Simulation summary

Ga₃MgTi₅ (No. 193) | DFT-r2SCAN | electric field gradient Vzz at Mg -0.41 ×10²¹ V/m² | asymmetry parameter of the electric field gradient at Mg 0.00 | magnitude of the Mg quadrupole coupling constant 1.99 MHz | highest zero-field quadrupole resonance frequency of the Mg nuclei 0.597 MHz | electric field gradient Vzz at Ga -3.16 ×10²¹ V/m² | asymmetry parameter of the electric field gradient at Ga 0.12
Hf₃Pt₃Sb₄ (No. 220) | DFT-r2SCAN | average electron effective mass 0.52 m_e
Gd₄IrMg (No. 216) | DFT-r2SCAN | d ln μ/d ln V of the magnetic moment μ 0.09 | B 55.5 GPa
AmO₁₆V₄Y₃ (No. 21) | DFT-r2SCAN | effective valence band density of states (300 K) 1.3e+21 cm⁻³ | energy separation to the next valence band of the same spin 0.09 eV | energy offset to the valence-band maximum of the other spin channel 2.14 eV
Pd₂SiZr (No. 63) | DFT-r2SCAN | real part of the dielectric function at 633 nm 3.6 | imaginary relative permittivity (2nk) at 633 nm 22
CdO₄PRb (No. 11) | r²SCAN shifted to the HSE06 gap | lowest photon energy with direct absorption coefficient α_dir ≥ 1 μm⁻¹ 5.77 eV | calculated onset–gap separation (E_onset − E_gap) 0.96 eV | lowest photon energy with direct absorption coefficient α_dir ≥ 10 μm⁻¹ 6.52 eV | 589 nm absorption coefficient due to k-conserving transitions 0.00 per μm | η_max of an ideal 0.5 μm thick solar cell (direct transitions only) 0.0 %
Sc2TaFe2 (Cmmm) | DFT-r2SCAN | d ln μ/d ln V of the magnetic moment μ 2.45 | B 85.4 GPa
FePtRh (No. 63) | DFT-r2SCAN | E_form -0.20 eV per atom
Co₃La₂ (No. 71) | DFT-r2SCAN | avg. Bader vol. (La) 23.0 Å3 | avg. Bader vol. (Co) 17.8 Å3
AuKMgSe₂ (No. 67) | r²SCAN+rVV10 | distance to the convex hull 16 meV/atom | E_coh per atom 3.45 eV per atom | theoretical density 5.24 g/cm^3 | ΔEf with SOC -1.046 eV per atom
C7H12AgBrN2O7S (P-1) | r²SCAN+rVV10 | me* (DOS) 7.6 m_e | Nc at room temperature 5.2e+20 cm⁻³ | energy offset of the second conduction band from the first 0.34 eV | mh 19 m_e | valence-band density-of-states effective mass 9.2 m_e | effective valence band density of states (300 K) 7e+20 cm⁻³
Mg₇Sc (No. 139) | DFT-r2SCAN | stiffness matrix element C11 48.3 GPa | stiffness matrix element C12 44.5 GPa | stiffness matrix element C13 35.6 GPa | stiffness matrix element C33 53.2 GPa | stiffness matrix element C44 43.9 GPa | stiffness matrix element C66 41.2 GPa